## tetragonal Ga3NiSr (#107), silicon incorporated on the gallium sublattice (6-fold site), with 16.7% silicon
MS0 results
density of states N(E) averaged over approximately EF ± 0.4 eV: 0.447 states/eV per atom

## W4Mo (I4/m), (100) surface, 3.5 Å film
r2SCAN results
mean NN distance: 2.488 Å
separation of the film's two opposite outermost atomic planes: 2.040 Å
minimum distance between any two atoms: 2.442 Å